Simulation summary

Crystal  Case  Method  Remark  Initial-state Zn 1s core-level shift (CLS) from the mean Zn binding energy in the defect-free film [eV]  Initial-state Zn 1s core-level shift (CLS) from the same atom's binding energy in the pristine structure [eV]
a-InGaZnO4  Zn atom (bonded to 6 O; 3.34 Å from the defect) at an O vacancy (charge +2; the missing O was bonded to 2 In and 2 Ga; nearest metals Ga at 2.2 Å, In at 2.3 Å, Ga at 2.3 Å, In at 2.7 Å and Zn at 3.0 Å)  r2SCAN meta-GGA  not checked against measurements; a learned potential made the glass; includes a lasting rearrangement of the glass; without the cell's charged background, about 0.2 eV higher per unit of positive charge; with the core hole its sign may differ  -0.77  -0.29